When a NbWCN(11-20) slab (space group P3m1) (5.8 Å film) is calculated with r2SCAN+SOC, the computed bandgap energy is 0.00 eV.

When the (11-20) surface of InGaAl2P4 (space group R3m) (3.9 Å film) is calculated with HSE06+D3(BJ), the computed bandgap energy is 2.76 eV.

We ran TPSS on a Ge-on-Al substitution (Ge(Al)) in Be₂Ir₄GaAl (space group R-3m) (1 in 4) (remark: doubtful: the average over energy may be far from the value at the Fermi level itself, and can even change the other way) and found that its average DOS within approximately ±0.4 eV of the Fermi level is 0.230 states/eV per atom.

We ran PBE on a Ga-on-Si substitution (Ga(Si)) in β-silicon nitride (space group P6₃/m) (1 in 12) (remark: doubtful: the moment doesn't fit the electron count, so bands are partly filled on this k-mesh) and found that its computed width of the largest electronic gap close to E_F is 4.140 eV and its computed ε(lowest unoccupied) − ε(highest occupied) is 0.000 eV. Experimentally, undoped Si3N4 (amorphous) has a band gap of 5.0 eV (298 K).

We ran PET-MAD-S 1.6+D3(BJ) (machine-learned potential) on Al₄P₃As (space group Amm2) and found that its formation energy from the elements is -0.68 eV/atom.

When In₂Ga₂AlP₅ (space group R3m) is calculated with PET-OMAD-S (machine-learned potential), the formation energy from the elements is -0.32 eV/atom.

We ran PBEsol on the (010) surface of SnGeSb2Te5 (space group Cm) (6.1 Å film) and found that its computed bandgap energy is 0.61 eV.

When tribarium silicate (space group I4/mcm) is calculated with PBE, the formation energy from the elements is -2.87 eV/atom.